First-principles data

V6Mo2Mn (C2/m), (010) surface, 4.3 Å film by DFT (r2SCAN) → nearest-neighbor distance averaged over all atoms 2.450 Å, slab thickness d between the centres of the outermost atoms 2.224 Å, minimum interatomic distance 2.422 Å
In4N5Sc (Cm), (010)-oriented surface, thickness t = 7.0 Å by optB88-vdW → valence band maximum below the vacuum level 4.81 eV